Calculated properties

DFT (LDA) predicts that the (111) facet of Sc2Ni6B (space group No. 225) (t_film = 13.0 Å) has a calculated bandgap energy of 0.00 eV.
DFT-PBEsol predicts that a neutral Pt vacancy (next to 3 Ni, 5 Pd and 4 Pt) in Pt4Pd3Ni (space group C2/m) (32-atom cell, from the pure elements) has a ΔE_f of 1.45 eV.
PET-OMAD-S (machine-learned potential) predicts that the (001) facet of orthorhombic BaCu2Se2 (t_film = 5.3 Å) has an E_surf of 0.59 J/m2.
DFT-r2SCAN gives the (110) surface of Ag2Cr2SnS6 (space group C2/m) (10.3 Å film) an E_vac − E_VBM of 5.72 eV.
r2SCAN+rVV10 gives the (010) facet of VCr (space group No. 65) (t_film = 10.4 Å) a calculated bandgap energy of 0.00 eV.
r2SCAN+rVV10 predicts that the La_{Ni}[0] defect (site 1 of 3) in La2Ni4AgP3 (space group No. 115) (vs. pure elements, 30 atoms/cell) has a ΔE_f of 2.35 eV.
r2SCAN-L gives the La_{Mo} defect in MgMoN2 (space group No. 194) (1 out of 8) (remark: doubtful) a net spin magnetisation per cell of 0.905 Bohr magnetons.
When undoped HgO (Pnma) is measured, the band gap is 2.19 eV (photoconductivity). DFT-HSE06 predicts that the As_{Hg} defect in montroydite (HgO) (1 out of 16) has a calculated max. energy gap near E_F of 1.406 eV and a calculated HOMO-LUMO gap of 0.000 eV.